First-principles data

HSE06 + SOC run on platinum(II) sulfide (PtS) in #84, CB electrons finished: S at carrier concentration 1e+18 cm⁻³ and T = 900 K = -607 μV/K, S at carrier concentration 1e+19 cm⁻³ and T = 900 K = -428 μV/K, S at carrier concentration 1e+20 cm⁻³ and T = 900 K = -241 μV/K, S at carrier concentration 1e+21 cm⁻³ and T = 900 K = -115 μV/K